With AMSET without the carriers' screening of phonons (r2SCAN's bands fitted to HSE06's, with spin-orbit coupling), we obtain for Ge2Te3 (R-3) (temperature: 600, bands: hse06, carriers: electrons, doping: 19) a fraction of electron scattering due to polar phonons in the pure crystal at 600 K of 69 %, a polar optical phonon scattering rate of electrons in the pure crystal at 600 K of 27.6 per ps and a Seebeck coefficient calculated with AMSET at 600 K and an electron concentration of 10¹⁹ cm⁻³ of -451 μV K⁻¹.
Calculations on half-Heusler titanium nickel tin (F-43m) with AMSET without the carriers' screening of phonons (r2SCAN's bands fitted to HSE06's, with spin-orbit coupling) yield a fraction of electron scattering due to polar phonons in the pure crystal at 600 K of 95 %, a thermoelectric power factor (PF) anisotropy ratio, best/worst axis, with electron doping optimised for the best axis (AMSET, T = 600 K) of 1.0, a peak n-type thermoelectric power factor S²σ at 600 K along the most favorable axis, from AMSET of 74.9 μW/(cm K²), an electrical conductivity σ calculated with AMSET for 10¹⁹ cm⁻³ electron doping at 600 K of 109 S/cm and an AMSET carrier mobility at an n-type doping level of 10¹⁹ cm⁻³ and T = 600 K of 67 cm² V⁻¹ s⁻¹.
With AMSET without the carriers' screening of phonons (r2SCAN's bands fitted to HSE06's, with spin-orbit coupling), we obtain for Bi2Se2S (Pnma) a fraction of electron scattering due to polar phonons in the pure crystal at 600 K of 97 %, a thermoelectric power factor (PF) anisotropy ratio, best/worst axis, with electron doping optimised for the best axis (AMSET, T = 600 K) of 1.5, a peak n-type thermoelectric power factor S²σ at 600 K along the most favorable axis, from AMSET of 6.0 μW/(cm K²), an electrical conductivity σ calculated with AMSET for 10¹⁹ cm⁻³ electron doping at 600 K of 34 S/cm and an AMSET carrier mobility at an n-type doping level of 10¹⁹ cm⁻³ and T = 600 K of 21 cm² V⁻¹ s⁻¹.
With AMSET without the carriers' screening of phonons (r2SCAN's bands fitted to HSE06's, with spin-orbit coupling), we obtain for CuAs2 (Pca21) (temperature: 600, bands: hse06, carriers: electrons, doping: 19) a fraction of electron scattering due to polar phonons in the pure crystal at 600 K of 66 %, a polar optical phonon scattering rate of electrons in the pure crystal at 600 K of 5.2 per ps, an electrical conductivity σ calculated with AMSET for 10¹⁹ cm⁻³ electron doping at 600 K of 308 S/cm and a Seebeck coefficient calculated with AMSET at 600 K and an electron concentration of 10¹⁹ cm⁻³ of -346 μV K⁻¹.
With AMSET without the carriers' screening of phonons (r2SCAN's bands fitted to HSE06's, with spin-orbit coupling), we obtain for Pd3As2Se4 (C2/c) (temperature: 600, bands: hse06, carriers: electrons, doping: 19) a fraction of electron scattering due to polar phonons in the pure crystal at 600 K of 79 %, a polar optical phonon scattering rate of electrons in the pure crystal at 600 K of 20.4 per ps and a Seebeck coefficient calculated with AMSET at 600 K and an electron concentration of 10¹⁹ cm⁻³ of -425 μV K⁻¹.
With AMSET (r2SCAN's bands fitted to HSE06's, with spin-orbit coupling), we obtain for pyrite-type platinum pernitride (temperature: 600, bands: hse06, carriers: electrons, doping: 21) a fraction of electron scattering due to polar phonons in the pure crystal at 600 K of 36 %, a polar optical phonon scattering rate of electrons in the pure crystal at 600 K of 13.6 per ps, an electrical conductivity from AMSET at an electron concentration of 10²¹ cm⁻³ and 600 K of 5221 S/cm and a thermopower from AMSET at 600 K for electron doping of 10²¹ cm⁻³ of -225 μV K⁻¹.
With AMSET without the carriers' screening of phonons (r2SCAN's bands fitted to HSE06's, with spin-orbit coupling), we obtain for In5As3Se3 (Pmm2) a fraction of electron scattering due to polar phonons in the pure crystal at 600 K of 97 %, a thermoelectric power factor (PF) anisotropy ratio, best/worst axis, with electron doping optimised for the best axis (AMSET, T = 600 K) of 1.2, a peak n-type thermoelectric power factor S²σ at 600 K along the most favorable axis, from AMSET of 5.3 μW/(cm K²), an electrical conductivity σ calculated with AMSET for 10¹⁹ cm⁻³ electron doping at 600 K of 314 S/cm and an AMSET carrier mobility at an n-type doping level of 10¹⁹ cm⁻³ and T = 600 K of 196 cm² V⁻¹ s⁻¹.
Calculations on chalcopyrite CuGaTe2 (I-42d) (temperature: 600, bands: hse06, carriers: electrons, doping: 19) with AMSET without the carriers' screening of phonons (r2SCAN's bands fitted to HSE06's, with spin-orbit coupling) yield a fraction of electron scattering due to polar phonons in the pure crystal at 600 K of 83 %, a polar optical phonon scattering rate of electrons in the pure crystal at 600 K of 18.2 per ps, an electrical conductivity σ calculated with AMSET for 10¹⁹ cm⁻³ electron doping at 600 K of 354 S/cm and a Seebeck coefficient calculated with AMSET at 600 K and an electron concentration of 10¹⁹ cm⁻³ of -195 μV K⁻¹.
Calculations on Ag2ZnSiTe4 (I-4) (temperature: 600, bands: hse06, carriers: electrons, doping: 19) with AMSET without the carriers' screening of phonons (r2SCAN's bands fitted to HSE06's, with spin-orbit coupling) yield a fraction of electron scattering due to polar phonons in the pure crystal at 600 K of 88 %, a polar optical phonon scattering rate of electrons in the pure crystal at 600 K of 37.7 per ps and a Seebeck coefficient calculated with AMSET at 600 K and an electron concentration of 10¹⁹ cm⁻³ of -206 μV K⁻¹.
Calculations on Y4C3 (I-43d) with AMSET without the carriers' screening of phonons (r2SCAN's bands fitted to HSE06's, with spin-orbit coupling) yield a fraction of electron scattering due to polar phonons in the pure crystal at 600 K of 91 %, a thermoelectric power factor (PF) anisotropy ratio, best/worst axis, with electron doping optimised for the best axis (AMSET, T = 600 K) of 1.0, a peak n-type thermoelectric power factor S²σ at 600 K along the most favorable axis, from AMSET of 9.1 μW/(cm K²), an electrical conductivity σ calculated with AMSET for 10¹⁹ cm⁻³ electron doping at 600 K of 43 S/cm and an AMSET carrier mobility at an n-type doping level of 10¹⁹ cm⁻³ and T = 600 K of 27 cm² V⁻¹ s⁻¹.
Calculations on Ag2AlBSe4 (I-4) with AMSET without the carriers' screening of phonons (r2SCAN's bands fitted to HSE06's, with spin-orbit coupling) yield a fraction of electron scattering due to polar phonons in the pure crystal at 600 K of 90 %, a thermoelectric power factor (PF) anisotropy ratio, best/worst axis, with electron doping optimised for the best axis (AMSET, T = 600 K) of 1.0, a peak n-type thermoelectric power factor S²σ at 600 K along the most favorable axis, from AMSET of 5.1 μW/(cm K²), an electrical conductivity σ calculated with AMSET for 10¹⁹ cm⁻³ electron doping at 600 K of 158 S/cm and an AMSET carrier mobility at an n-type doping level of 10¹⁹ cm⁻³ and T = 600 K of 99 cm² V⁻¹ s⁻¹.
Calculations on Cu2ZnSiSe3S (Cm) with AMSET without the carriers' screening of phonons (r2SCAN's bands fitted to HSE06's, with spin-orbit coupling) yield a fraction of electron scattering due to polar phonons in the pure crystal at 600 K of 94 %, a thermoelectric power factor (PF) anisotropy ratio, best/worst axis, with electron doping optimised for the best axis (AMSET, T = 600 K) of 1.1, a peak n-type thermoelectric power factor S²σ at 600 K along the most favorable axis, from AMSET of 6.5 μW/(cm K²), an electrical conductivity σ calculated with AMSET for 10¹⁹ cm⁻³ electron doping at 600 K of 186 S/cm and an AMSET carrier mobility at an n-type doping level of 10¹⁹ cm⁻³ and T = 600 K of 116 cm² V⁻¹ s⁻¹.
With AMSET without the carriers' screening of phonons (r2SCAN's bands fitted to HSE06's, with spin-orbit coupling), we obtain for Cu2MgO4 (I41/amd) a fraction of electron scattering due to polar phonons in the pure crystal at 600 K of 97 %, a thermoelectric power factor (PF) anisotropy ratio, best/worst axis, with electron doping optimised for the best axis (AMSET, T = 600 K) of 297.4, a peak n-type thermoelectric power factor S²σ at 600 K along the most favorable axis, from AMSET of 23.7 μW/(cm K²), an electrical conductivity σ calculated with AMSET for 10¹⁹ cm⁻³ electron doping at 600 K of 7 S/cm and an AMSET carrier mobility at an n-type doping level of 10¹⁹ cm⁻³ and T = 600 K of 5 cm² V⁻¹ s⁻¹.
Calculations on Ba2YAg5S6 (C2/m) with AMSET without the carriers' screening of phonons (r2SCAN's bands fitted to HSE06's, with spin-orbit coupling) yield a fraction of electron scattering due to polar phonons in the pure crystal at 600 K of 99 %, a thermoelectric power factor (PF) anisotropy ratio, best/worst axis, with electron doping optimised for the best axis (AMSET, T = 600 K) of 6.0, a peak n-type thermoelectric power factor S²σ at 600 K along the most favorable axis, from AMSET of 8.6 μW/(cm K²), an electrical conductivity σ calculated with AMSET for 10¹⁹ cm⁻³ electron doping at 600 K of 14 S/cm and an AMSET carrier mobility at an n-type doping level of 10¹⁹ cm⁻³ and T = 600 K of 8 cm² V⁻¹ s⁻¹.
With AMSET without the carriers' screening of phonons (r2SCAN's bands fitted to HSE06's, with spin-orbit coupling), we obtain for Cu2SiTe2Se (Cmc21) a fraction of electron scattering due to polar phonons in the pure crystal at 600 K of 61 %, a thermoelectric power factor (PF) anisotropy ratio, best/worst axis, with electron doping optimised for the best axis (AMSET, T = 600 K) of 1.7, a peak n-type thermoelectric power factor S²σ at 600 K along the most favorable axis, from AMSET of 25.8 μW/(cm K²), an electrical conductivity σ calculated with AMSET for 10¹⁹ cm⁻³ electron doping at 600 K of 73 S/cm and an AMSET carrier mobility at an n-type doping level of 10¹⁹ cm⁻³ and T = 600 K of 46 cm² V⁻¹ s⁻¹.
With AMSET without the carriers' screening of phonons (r2SCAN's bands fitted to HSE06's, with spin-orbit coupling), we obtain for KNaAl2Sb8 (Pmn21) (temperature: 600, bands: hse06, carriers: electrons, doping: 19) a fraction of electron scattering due to polar phonons in the pure crystal at 600 K of 79 %, a polar optical phonon scattering rate of electrons in the pure crystal at 600 K of 55.1 per ps, an electrical conductivity σ calculated with AMSET for 10¹⁹ cm⁻³ electron doping at 600 K of 110 S/cm and a Seebeck coefficient calculated with AMSET at 600 K and an electron concentration of 10¹⁹ cm⁻³ of -338 μV K⁻¹.
Calculations on Cd5Te4S (R3m) with AMSET without the carriers' screening of phonons (r2SCAN's bands fitted to HSE06's, with spin-orbit coupling) yield a fraction of electron scattering due to polar phonons in the pure crystal at 600 K of 96 %, a thermoelectric power factor (PF) anisotropy ratio, best/worst axis, with electron doping optimised for the best axis (AMSET, T = 600 K) of 1.1, a peak n-type thermoelectric power factor S²σ at 600 K along the most favorable axis, from AMSET of 3.4 μW/(cm K²), an electrical conductivity σ calculated with AMSET for 10¹⁹ cm⁻³ electron doping at 600 K of 152 S/cm and an AMSET carrier mobility at an n-type doping level of 10¹⁹ cm⁻³ and T = 600 K of 95 cm² V⁻¹ s⁻¹.
With AMSET without the carriers' screening of phonons (r2SCAN's bands fitted to HSE06's, with spin-orbit coupling), we obtain for MgAl2SnSb4 (I-4) (temperature: 600, bands: hse06, carriers: electrons, doping: 19) a fraction of electron scattering due to polar phonons in the pure crystal at 600 K of 88 %, a polar optical phonon scattering rate of electrons in the pure crystal at 600 K of 15.6 per ps, an electrical conductivity σ calculated with AMSET for 10¹⁹ cm⁻³ electron doping at 600 K of 456 S/cm and a Seebeck coefficient calculated with AMSET at 600 K and an electron concentration of 10¹⁹ cm⁻³ of -250 μV K⁻¹.
Calculations on Sb2Te3 (antimony telluride) (Pnma) (temperature: 600, bands: hse06, carriers: electrons, doping: 19) with AMSET without the carriers' screening of phonons (r2SCAN's bands fitted to HSE06's, with spin-orbit coupling) yield a fraction of electron scattering due to polar phonons in the pure crystal at 600 K of 91 %, a polar optical phonon scattering rate of electrons in the pure crystal at 600 K of 64.9 per ps, an electrical conductivity σ calculated with AMSET for 10¹⁹ cm⁻³ electron doping at 600 K of 144 S/cm and a Seebeck coefficient calculated with AMSET at 600 K and an electron concentration of 10¹⁹ cm⁻³ of -285 μV K⁻¹.